Calculated properties

| formula | space group | case | theory | remark | result |
|---|---|---|---|---|---|
| Sr2AlRuO6 | Fm-3m | 300 K | r2SCAN meta-GGA | - | phonon frequency at 50% of cumulative κ_lat (grain size 100 nm) 150 cm⁻¹; phonon frequency at 90% of cumulative κ_lat (grain size 100 nm) 365 cm⁻¹ |
| LiN | Immm | - | r2SCAN meta-GGA | - | room-temperature resistivity 22.0 uOhm cm |
| Ca3Ta4O12F2 | R-3m | - | r2SCAN meta-GGA | has imaginary modes | phonon ω_min (imaginary modes negative) -16 cm⁻¹; maximum phonon wavenumber 918 cm⁻¹ |
| La2ScAlO6 | P21/c | at 600 K | r2SCAN meta-GGA | - | third-order anharmonic force in classically sampled thermal configurations as a percent of the harmonic force 17; percent 4-phonon contribution to τ⁻¹ of heat-carrying phonons 13; Wigner coherence term as a percentage of total κ_L 31 |